Computed values

A substitutional Si atom next to a substitutional Si atom in diamond-cubic Ge in Fd-3m, #227 (at the measured lattice, charge 0, D3d symmetry, local vibrational mode: the 2nd highest of 3, shared by the defect's Si and Si, 2-fold degenerate) was studied in PBEsol, where its harmonic wavenumber for a supercell of 64 lattice sites with single-k-point sampling equals 369 cm⁻¹.